DFT results

Q: What does DFT (r2SCAN) give for a neutral nickel vacancy (10-fold site) in GaNi<sub>7</sub>P<sub>2</sub> (space group #139) (50 atoms per supercell)?
A: The density of states within about 0.4 eV of the Fermi level is 0.517 states/eV per atom.

Q: What does HSEsol give for the (0001) surface plane of BLa<sub>2</sub>Pd<sub>6</sub> (space group #166) (15.4 Å thick) (remark: doubtful: it includes the strain energy of another functional's geometry)?
A: The surface energy is 1.02 J/m².

Task: estimate the DFT-PBEsol result for Pb substituting for Ta in TaMoN (space group P4/nmm) (1 in 8).
Answer: density of states within about 0.4 eV of the Fermi level 0.341 states/eV per atom

Q: What does hybrid DFT (HSE06) give for a neutral Cu interstitial in Pb4Sn2Se3Te3 (space group P1) (24-atom cell)?
A: The theoretical widest gap near the Fermi level is 0.399 eV and the theoretical gap between filled and empty levels is 0.000 eV.

Q: What does WC give for a neutral Zn-on-Cd antisite (site 1 of 5) in Mg2Cd5ZnS8 (space group Cm) (32-atom cell, from the pure elements) (remark: doubtful: it includes the strain energy of another functional's geometry)?
A: The formation energy is -0.18 eV.

Task: estimate the mBEEF result for neutral antisite silicon on the germanium sublattice in GeNi<sub>5</sub>Si (space group #123) (28 atoms per supercell).
Answer: density of states within about 0.4 eV of the Fermi level 0.449 states/eV per atom

Q: What does EV93 give for a neutral fluorine vacancy (site 5 of 5) in F<sub>11</sub>Hf<sub>2</sub>NaV (space group #12) (30 atoms per supercell)?
A: The net spin moment of the cell is 6.989 μB and the largest spin moment on one atom is 2.861 μB.

Task: estimate the r²SCAN+D3(BJ) result for neutral antisite bismuth on the antimony sublattice in Bi<sub>2</sub>S<sub>3</sub>Sb<sub>2</sub> (space group #166) (28 atoms per supercell).
Answer: theoretical gap between filled and empty levels 0.000 eV

Task: estimate the hybrid DFT (HSE06) result for titanium-site tantalum in PtTi<sub>3</sub> (space group #223) (on 1 of 24 sublattice sites).
Answer: substitution energy 0.03 eV

Task: estimate the SevenNet-l3i5 (machine-learned potential) result for Sc2CS (space group P63/mmc).
Answer: formation energy -1.34 eV per atom

Q: What does DFT-PBEsol give for the (111) surface plane of Cl<sub>6</sub>NbRb<sub>2</sub> (space group #225) (17.2 Å thick)?
A: The work function is 3.95 eV.

Q: What does PET-MAD-S 1.6 (machine-learned potential) give for indium-site aluminum in InNi<sub>4</sub>Pd (space group #216) (on 1 of 4 sublattice sites)?
A: The substitution energy is -0.54 eV.

Q: What does PBEsol+D3(BJ) give for the (001) surface plane of Cl<sub>2</sub>IRbSn (space group #11) (8.2 Å thick) (remark: doubtful: the cell's symmetry or starting geometry may have kept it from a lower structure)?
A: The ionization energy is 5.29 eV.

Task: estimate the SevenNet-l3i5 (machine-learned potential) result for the (110) surface plane of Mo<sub>4</sub>Nb<sub>5</sub>Ru (space group #123) (4.5 Å thick).
Answer: surface energy 2.07 J/m²

Task: estimate the DFT (r2SCAN) result for the (110) surface of Ag9Cu (space group P4/mmm) (6.1 Å film).
Answer: mean distance to the nearest neighbour 2.789 Å, distance between the film's outermost nuclei 4.100 Å and shortest distance between two atoms 2.583 Å

Q: What does DFT (r2SCAN) give for Ga<sub>4</sub>In<sub>4</sub>P<sub>5</sub>Sb<sub>2</sub>Si (space group #8) (closely spaced dopants) (remark: doubtful)?
A: The interaction energy of the pair (negative for attraction) is -0.392 eV.